formula & space group & theory & remark & result \\
\hline
LaCu$_2$ScO$_2$Se$_2$ & P4mm & r2SCAN meta-GGA & - & principal component of the electric field gradient at the oxygen site -2.71 ×10²¹ V/m²; η$_Q$(O) 0.74; modulus of the oxygen nuclear quadrupole coupling e²Qq/h 1.68 MHz; highest nuclear quadrupole resonance frequency of oxygen 0.463 MHz \\
YP$_2$ & P2$_1$/c & r2SCAN meta-GGA & - & modulus of rigidity (G) 60.7 GPa; Young's modulus of elasticity 148 GPa; Poisson coefficient 0.22; crystallographic density D$_x$ 4.21 g/cc; bulk modulus −V(∂P/∂V) 87.0 GPa; elastic anisotropy (universal index) 0.07 \\
Ba4ZrOs3O12 & R-3m & r2SCAN meta-GGA & - & shortest Os–O bond length 1.98 Å; shortest Zr–O bond length 2.08 Å; shortest Ba–O bond length 2.81 Å \\
Ca$_2$LaTi$_2$O$_7$ & I4/mmm & HSE06 hybrid DFT & - & largest magnitude of the magnetisation integrated over one Ti-centred atomic sphere 0.27 μ_B \\
In$_2$PaBr$_6$ & P2$_1$/c & r2SCAN+rVV10 & - & local magnetic moment on Pa 0.96 μ_B \\
BaAgCd$_2$F$_8$ & P$\bar{1}$ & r2SCAN meta-GGA & - & E$_f$ -2.56 eV atom⁻¹ \\
C10H16O5 & P-1 & r2SCAN+rVV10 & - & energy above the convex hull 127 meV per atom; cohesive energy of the solid 4.60 eV atom⁻¹; crystallographic density D$_x$ 1.44 g/cc \\
BiPuO4 & I41/amd & r2SCAN+U & - & Pu spin moment magnitude (with SOC) 3.22 μ_B; net spin moment with SOC 3.03 μB per formula unit \\
Cs$_2$BaCaBr$_6$ & Pmmn & r2SCAN+rVV10 & - & calculated energy band gap 4.81 eV \\
CePaTi2O8 & I-4 & r2SCAN meta-GGA & - & Ce spin moment magnitude (with SOC) 0.78 μ_B; net spin moment with SOC 0.93 μB per formula unit \\
HfNi$_3$Zn$_9$ & C2/m & r2SCAN meta-GGA & - & volume 13.5 Å^3/atom \\
RhPd$_{14}$Zn & Amm2 & r2SCAN meta-GGA & - & shortest Pd–Zn bond length 2.71 Å; shortest Rh–Pd bond length 2.72 Å; NN Pd–Pd separation 2.73 Å \\
Y$_6$GaSe$_3$S$_2$ & C2/m & r2SCAN meta-GGA & metallic, and in good metals electrons carry most of the heat & B/G ratio 1.59; longitudinal sound velocity v$_L$ 5.23 km/s; S-wave velocity V$_S$ 3.06 km/s; mean sound velocity v$_m$ 3.39 km/s; Debye temperature θ$_D$ 353 K; minimal lattice thermal conductivity (k$_{min}$) 0.77 W/(m·K) \\
Li$_3$V$_5$O$_8$ & C2/m & r2SCAN+U shifted to the HSE06 gap & - & refractive index at 589 nm for light polarized along b 0.95; refractive index at 589 nm at 54° to the c axis 0.98; real part of the refractive index at 589 nm with the electric field 19° off the a axis 2.35 \\
YbMn$_2$As$_2$ & P$\bar{3}$m1 & HSE06 hybrid DFT & - & calculated energy band gap 0.65 eV \\
(ClF)(Cl2)2 & Cm & r2SCAN+rVV10 & - & effective mass of electrons 7.80 m_0 \\
Ca$_3$PtIn$_3$Si$_2$ & P$\bar{6}$2m & r2SCAN meta-GGA & - & D(E$_F$) with spin-orbit interaction 0.26 per eV per atom \\
AgPdGaO$_4$ & Imma & r2SCAN meta-GGA & - & C$_{44}$ 58.6 GPa; C$_{55}$ 38.6 GPa; C$_{66}$ 28.0 GPa \\
K$_5$U$_2$O$_4$F$_9$ & C2/c & r2SCAN meta-GGA & - & conduction-band density-of-states effective mass 49 m_0; conduction band effective density of states N$_c$ at room temperature 8.7e+21 cm^-3; energy difference between the first and second conduction bands 0.00 eV; hole DOS mass m$_{dh}$ 19 m_0; hole effective density of states (Nv) at room temperature 2.1e+21 cm^-3; energy separation between the two highest valence bands 0.00 eV \\
CaAu$_2$Zn$_3$ & P6/mmm & r2SCAN meta-GGA & - & visible light transmittance of a 10 nm film 35 %; width of the hyperbolic frequency range 0.00 eV; mean ε2 over 800–2500 nm (interband only, no Drude term) 66 \\
V$_2$Pt$_9$Au & P4/mmm & r2SCAN meta-GGA & - & principal component of the electric field gradient at the vanadium site -2.51 ×10²¹ V/m²; η$_Q$(V) 0.00; modulus of the vanadium nuclear quadrupole coupling e²Qq/h 3.16 MHz; highest nuclear quadrupole resonance frequency of vanadium 0.677 MHz \\
SrCaCuS3 & Cmcm & r2SCAN meta-GGA & - & Sr 4d projected DOS at the Fermi level (states/eV per Sr atom) 0.055; Ca 3d projected DOS at the Fermi level (states/eV per Ca atom) 0.063; Cu 3d projected DOS at the Fermi level (states/eV per Cu atom) 0.69; S 3p projected DOS at the Fermi level (states/eV per S atom) 0.48 \\
Hf3Zr2Sn2 & C2/m & r2SCAN meta-GGA & - & product of resistivity and electron mean free path along the least favourable axis 30.0 ×10⁻¹⁶ Ω m² \\
AuSn2P & R3m & r2SCAN meta-GGA & - & shortest Sn–P bond length 2.76 Å; shortest Au–Sn bond length 2.86 Å \\